First-principles data

crystal & space group & system & theory & E$_{vac}$ − E$_{F}$ [eV] \\
\hline
CuZn$_{3}$Ga(010) slab & Cmcm, No. 63 & 23.0 Å thick & LDA & 4.0 \\